{"formula": "a-In-Zn-O (cation ratio In:Zn = 1:1)", "case": "O atom (bonded to 4 Zn; 2.86 Å from the defect) at interstitial H (charge -1; as H on metal; nearest metals Zn at 1.6 Å, In at 2.0 Å, Zn at 2.4 Å, Zn at 2.7 Å and Zn at 3.1 Å)", "xc": "DFT-r2SCAN", "remark": "such values missed their lab check; a learned potential made the glass; usually not the lowest form at this charge; includes a lasting rearrangement of the glass", "¹⁷O quadrupole coupling constant (C_Q) [MHz]": 2.35, "EFG asymmetry parameter η": 0.75}
{"formula": "dissociation step *CCO → *CO + *C on the (100) facet of Ir", "xc": "rev-vdW-DF2", "remark": "not checked against measurements", "surface reaction energy ΔE, each adsorbate in its own cell [eV]": -0.96}
{"formula": "one argon atom introduced into the amorphous TiSi structure", "case": "mean over cells, most stable site half filled in equilibrium with ideal Ar gas", "xc": "RPBE on rescaled r²SCAN geometries", "remark": "not checked against measurements; a site's energy may be too low, if the glass itself settled; a most stable site has a host atom moved to another place, and a lower one may have been missed; a learned potential made the glass", "log₁₀ P (gas pressure P in bar) at 25 °C": 81.4, "log₁₀ P (gas pressure P in bar) at 100 °C": 66.4, "log₁₀ P (gas pressure P in bar) at 400 °C": 39.7}
{"formula": "amorphous indium gallium zinc oxide with an atomic ratio of In:Ga:Zn = 5:1:6", "case": "Zn atom (neighbours O at 1.90, 1.94 and 1.99 Å; H at 1.81 Å; nearest metal Zn at 2.88 Å; 1.74 Å from the defect) at an O vacancy holding one H (charge +1; as H on metal; the missing O was bonded to 2 In and 2 Zn; nearest metals Zn at 1.7 Å, In at 2.0 Å, In at 2.6 Å, Zn at 2.8 Å and Zn at 3.0 Å)", "xc": "HSE06 on r²SCAN geometries", "remark": "such values missed their lab check; a learned potential made the glass", "nuclear quadrupole coupling constant C_Q of ⁶⁷Zn [MHz]": 26.2, "EFG asymmetry parameter η": 0.22}
{"formula": "gadolinium-doped HfO2 in the polar Pca2_1 phase, Gd on 12.5% of cation sites with compensating V_O on 3.12% of O sites", "case": "(111) film at 0% biaxial strain, one quasi-random Hf28Gd4O62 cell, uniform polarization reversal with oxygen crossing the cation planes, through Pbcm", "xc": "DFT-PBEsol", "remark": "the same calculation in r2SCAN+rVV10 missed its lab check; real films switch at far lower fields", "Ec,int from the path's maximum slope, forward direction [MV/cm]": 23.4, "backward intrinsic coercive field (maximum-slope estimate from the switching path) [MV/cm]": 28.9}
{"formula": "monoclinic (P21/c) HfO2 with La on 3.12% of the cation sites and P on 3.12% of the cation sites", "case": "stress-free, one quasi-random Hf30LaPO64 cell", "xc": "r²SCAN+rVV10", "remark": "not checked against measurements", "shortest axis of the pseudocubic unit cell [angstrom]": 5.127, "intermediate pseudocubic lattice constant [angstrom]": 5.150, "max(apc, bpc, cpc) [angstrom]": 5.360}
{"formula": "β-Ga2O3", "case": "Ca replacing Ga adjacent to Zn replacing Ga, charge -1, spin 1/2, on the Ga site with 4 O at a mean 1.84 Å and the Ga site with 6 O at a mean 2.00 Å, about C1 symmetry, nucleus: Ca with 6 O at 2.18 to 2.32 Å, part of the defect, 2.24 Å from the atom with the most spin", "xc": "PBEsol on HSE06 geometries", "remark": "the isotropic part lacks core polarization", "⁴³Ca Fermi-contact hyperfine constant [MHz]": 2.52, "anisotropic ⁴³Ca hyperfine constant b (A∥ = a + 2b) [MHz]": -0.12}
{"formula": "surface reaction CH3CH2I(a) → C2H5(a) + I(a) on Ru(0001) at a pre-existing C2H5 coverage of 4.9 nm⁻²", "case": "1.02 nm² cell", "xc": "harmonic transition-state theory on rev-vdW-DF2", "remark": "this method missed its lab check on clean surfaces' barriers; the layer has a lower arrangement that the search missed; the program warned about an electronic state; the search may have missed a lower arrangement of the layer", "200 °C forward rate constant, log10(k/s⁻¹)": 8.7, "300 °C forward rate constant, log10(k/s⁻¹)": 9.4, "400 °C forward rate constant, log10(k/s⁻¹)": 9.9, "log10 of the reverse rate constant in s⁻¹ at 300 °C, per site at unit coverages": -3.4}
{"formula": "gallium on the hafnium site near the interface of a-HfO2 on a-InGaZn4O7", "case": "3.8 Å into the amorphous HfO2 from interface 1, at a site bonded to 7 O", "xc": "TASK", "remark": "one site in one model; a metastable level in HSE06; includes a wider rearrangement of the stack; involves a charge at which the stack's own anions bond to each other; not converged with the cell's size; its depth differs with its charge; the same calculation in HSE06 missed its lab check", "thermodynamic transition level ε(+1/0) relative to the valence band maximum of amorphous InGaZn4O7 [eV]": 0.90}
{"formula": "β-Si3N4(0001) with 6.0 NH2/nm² and 6.0 NH/nm²", "case": "band of the scissor of NH2 bonded to Hf (mixed with the scissor of NH2 bonded to Hf and Si; 3 modes per cell) at the reacting site before the step N-H* + N-Hf(NH2)3* → (N)2Hf(NH2)2* + NH3 (earlier: HfCl4 binds at N-H and loses Cl as HCl, then NH3 replaces the grafted group's Cl with NH2, releasing HCl (three times)), 1.5 nm² cell", "xc": "DFT-PBEsol", "remark": "such values missed their lab check in r2SCAN+rVV10", "intensity-weighted average harmonic wavenumber [cm-1]": 1475}
{"formula": "wurtzite Al0.67Sc0.33N co-doped with Ca (4.17% of cation sites) and Hf (4.17% of cation sites)", "case": "stress-free, one quasi-random Al28Sc16Hf2Ca2N48 cell, single domain", "xc": "DFT (LDA)", "remark": "the same calculation in r2SCAN+rVV10 missed its lab check", "piezoelectric strain coefficient d33 [pm/V]": 48.0, "piezoelectric strain coefficient d31 [pm/V]": -17.2, "piezoelectric strain coefficient d15 [pm/V]": -2.7, "effective thin-film piezoelectric constant d33,f, clamped in plane, along c [pm/V]": 18.20}
{"formula": "reaction AlH3(N(CH3)3)* → AlH3* + N(CH3)3* on Al-terminated γ-TiAl(110) precovered with 3.7 CH3CH(CH3)O per nm²", "case": "1.37 nm² cell", "xc": "harmonic transition-state theory on r²SCAN+rVV10//rev-vdW-DF2", "remark": "the same calculation in rev-vdW-DF2 missed its lab check on clean surfaces' barriers; the layer rearranges into a higher form than its reference, and a lower one may exist; the search may have missed a lower arrangement of the layer; the barrier may be far too high, as the top wasn't joined to the reactant; no saddle, as the path falls straight to the products; the slab's lower magnetic state isn't used; may be too fast, as any rise to the separated fragments isn't counted", "log10 of the reactive sticking probability at 300 °C, assuming no blocking by the layer": -5.2}
{"formula": "a bilayer of GaSe-type Ga2SSe (S-Ga-Ga-Se from the bottom) on GaSe-type Ga2SSe (Se-Ga-Ga-S from the bottom) in AbbA BccB stacking", "case": "sites lettered from the bottom, anions in capitals", "xc": "HSE06 on r²SCAN+rVV10 geometries", "remark": "not checked against measurements", "⟨φ⟩_top − ⟨φ⟩_bottom (layer averages of the electrostatic potential at the atoms) [mV]": -0.1}
{"formula": "gas-phase dissociative ionization e⁻ + Mo(vtms)(CO)4 → Mo(vtms)(CO)3 + CO⁺ + 2 e⁻", "case": "vtms: vinyltrimethylsilane", "xc": "ωB97M-V//ωB97X-D3(BJ)", "remark": "not checked against measurements; a structure keeps a stray imaginary mode", "thermochemical threshold at 0 K [eV]": 15.36}
{"formula": "amorphous indium gallium zinc oxide with an atomic ratio of In:Ga:Zn = 3:2:1", "case": "In atom (bonded to 5 O and 1 H; to 5 O without the defect; 2.15 Å from the defect) at an O vacancy holding one H (charge -1; as H on metal; the missing O was bonded to 1 In and 2 Ga; nearest metals Ga at 1.8 Å, In at 2.4 Å, Ga at 2.8 Å, In at 3.4 Å and Ga at 3.5 Å)", "xc": "DFT-r2SCAN", "remark": "not checked against measurements; a learned potential made the glass; it may ionize in a larger cell; metals trap two of the electrons, and in HSE06 such forms are almost never as stable as charge +1; without the cell's charged background, about 0.2 eV higher per unit of positive charge; with the core hole its sign may differ", "In 1s binding energy shift without final-state effects, relative to the In average in the defect-free film [eV]": 0.52, "In 1s binding energy shift without final-state effects, relative to the same atom in the absence of the defect [eV]": 0.34}
{"formula": "zinc blende ZnO with Se on 2.08% of the anion sites", "case": "stress-free, Zn48O47Se cell", "xc": "r²SCAN+rVV10", "V/N_cation [Å3]": 23.70}
{"formula": "a-In-Ga-O (cation ratio In:Ga = 2:1)", "case": "O atom (bonded to 2 In and 1 Ga; 3.21 Å from the defect) at an O vacancy (charge 0; the missing O was bonded to 1 In and 2 Ga; nearest metals Ga at 1.5 Å, In at 2.1 Å, Ga at 2.1 Å, In at 3.0 Å and In at 3.5 Å)", "xc": "LAK on r²SCAN geometries", "remark": "such values missed their lab check; a learned potential made the glass", "¹⁷O quadrupole coupling constant (C_Q) [MHz]": 4.83}
{"formula": "amorphous InGaZnO4 with a low mass density of 5.24 g cm⁻³", "case": "In atom (bonded to 6 O; 3.79 Å from the defect) at interstitial H (charge +1; as a hydroxyl; nearest metals Zn at 2.5 Å, In at 2.7 Å, Zn at 3.0 Å, Zn at 3.1 Å and Ga at 3.4 Å)", "xc": "LAK on r²SCAN geometries", "remark": "such values missed their lab check, which had only other elements; a learned potential made the glass; includes a lasting rearrangement of the glass", "¹¹⁵In quadrupole coupling C_Q (eQV_zz/h) [MHz]": -106}
{"formula": "Al-doped wurtzite Zn0.67Mg0.33O with Al on 8.33% of cation sites and charge-compensating vacancies on 4.17% of cation sites", "case": "stress-free, one quasi-random Zn26Mg16Al4O48 cell, uniform polarization reversal through the layered hexagonal structure", "xc": "DFT-r2SCAN", "half of the polarisation reversal 2P_s along the c-axis [μC/cm²]": 75.4}
{"formula": "CH4 on bare alpha-Al2O3(1-102)", "case": "coverage 0.82 per nm², intact", "xc": "r²SCAN+rVV10", "d_min(C_ads···Al_surf), nonbonded [angstrom]": 2.71, "maximum change in C–H bond length upon adsorption [angstrom]": 0.009}
{"formula": "bare wurtzite ZnO(10-10)", "case": "ordered monolayer of the sulfonic acid C10H5F17O3S (R-SO3H → RSO3* + H*, R = 1H,1H,2H,2H-perfluorodecyl, H* on a surface anion), 1.99 molecules per nm², 1 per cell", "xc": "optB88-vdW on rev-vdW-DF2 geometries", "remark": "not checked against measurements", "SAM formation energy per molecule vs the unfunctionalized surface and gas-phase precursor (negative if exothermic) [eV]": -3.94}
{"formula": "aqueous-phase rupture of the Si–H bond of SiF3-H by the HF2⁻ anion, with the NH4⁺ cation", "case": "3 further explicit waters, etchant at 1 mol/L, its parts already together, associative path", "xc": "ωB97M-V/SMD//B3LYP-D4", "remark": "this method missed its lab check; no saddle was found, so a constrained structure stands in for it", "relative electronic energy of TS1 (Si–O formation and H transfer, separated reactants set to zero) [kJ mol⁻¹]": -17.4}
{"formula": "Si0.5Ge0.5(100)-(2×1):H surface (one H per dimer atom)", "case": "reaction Si-H* + AlCl3 → Si-AlCl2* + HCl (ligand exchange on a hydrogen-ended surface), 1.22 nm² cell", "xc": "RPBE//r²SCAN+rVV10", "remark": "not checked against measurements; one random arrangement of the alloy", "energy of adsorption before reaction, with negative values for bound states [eV]": 0.14, "reaction energy from separated reactants to separated products [eV]": 1.13, "reaction energy ΔE, separated reactants → adsorbed products (before desorption) [eV]": 1.01, "energy needed to release the adsorbed product into the gas phase [eV]": 0.12}
{"formula": "clean p(2×2)-reconstructed Si(100) surface with asymmetric dimers", "case": "band of the symmetric Hf-Cl stretch of Cl bonded to Hf (one mode per cell) at the reacting site after the step HfCl3* → HfCl2* + Cl* (earlier: HfCl4 dissociates at its bond to Cl), 1.2 nm² cell", "xc": "r²SCAN+rVV10", "remark": "the product may have lower forms", "harmonic frequency [cm-1]": 378}